First-principles data

With r2SCAN, we obtain for NbCo3S4 (space group P-43m) (remark: not the ground state) a formation energy of -0.6 eV per atom.

Calculations on rhombohedral strontium lanthanum zirconium oxide SrLa$_2$ZrO$_6$ (space group #146) with SevenNet-l3i5 (machine-learned potential) (remark: without LO-TO splitting) yield a highest optical phonon frequency at Γ of 585 1/cm.